Computed values

Within DD-RSH-CAM, Ag on Al's site in Al4Sb3As (space group P-43m) (an ordered alloy) is found to have a distance from the Ag atom to its nearest neighbour, As (charge 0) of 2.55 Å, a displacement of the Ag atom from the lattice site (charge 0) of 0.16 Å, a distance from the Ag atom to its nearest neighbour, As (charge -1) of 2.56 Å, a displacement of the Ag atom from the lattice site (charge -1) of 0.13 Å, a distance from the Ag atom to its nearest neighbour, As (charge -2) of 2.57 Å and a displacement of the Ag atom from the lattice site (charge -2) of 0.10 Å.